{"compound": "α-cristobalite SiO₂(101) slab with 4.9 single Si–OH groups per square nanometer of surface", "system": "reaction O-Al(OMe)2* + H2O → O-Al(OH)(OMe)* + MeOH (co-reactant's ligand exchange; following O-H* + Al(OMe)3 → O-Al(OMe)2* + MeOH; the grafted Al is bonded to one O and one OH of the surface), computational cell spanning 1.63 nm^2", "method": "r²SCAN+rVV10", "highest occupied level of the slab relative to the vacuum level before the reaction [eV]": -6.52, "E_LUMO of the slab vs. vacuum (before the step) [eV]": -1.57, "change in outward dipole moment per cell from the initial surface to the transition state [e Å]": 0.26}
{"compound": "(001)-oriented Si with an otherwise H-saturated 2×1 surface reconstruction", "system": "reaction B(C2H5)2* → BH(C2H5)* + C2H4(g) (β-hydride elimination; the group's β H atom goes to the B atom that bore the alkyl) at the two atoms of one dimer (Si-B(C2H5)2 and Si-H), computational cell spanning 2.36 nm^2", "method": "r²SCAN+rVV10", "remark": "its k-points omit Γ, so the gap may be too wide", "highest occupied level of the slab relative to the vacuum level before the reaction [eV]": -5.20, "E_LUMO of the slab vs. vacuum (before the step) [eV]": -3.23, "slab HOMO energy vs. vacuum after reaction (any gas-phase product removed) [eV]": -5.28, "post-reaction slab LUMO (vs. vacuum, any volatile product removed) [eV]": -3.31}